Computed values

- As2Se3 (amorphous), reaction As-Se + HF → As-F + H-Se of one molecule with one As-Se bond, at one typical 2.4 Å bond of the attacked AsSe3 unit, leaving Se shared by 2 As with a bond angle of 100°, transition-state values: r²SCAN+rVV10 (remark: a learned potential made the glass; the highest of 2 saddles) imaginary frequency (rest of the glass fixed) 87 cm⁻¹, distance of the departing selenium atom from the attacked arsenic atom 3.23 Å, distance from the molecule-derived F to the attacked As site 1.82 Å, distance of the transferred hydrogen atom from the molecule's fluorine atom 2.27 Å, Se···H distance (leaving atom to transferred atom) 1.48 Å